Calculated properties

When ZrSSe (P21/m, No. 11) (biaxial ε∥ = -1.5%, (100) plane) is calculated with r2SCAN+D3(BJ), the mean atomic volume is 23.7 Å3/atom.
When Co4P4Se3S (R3, No. 146) is calculated with HLE16 (remark: doubtful), the electron effective mass m* is 4.50 m_0.